TiSnSe4 in C2/m by LDA -> calculated band gap 0.0 eV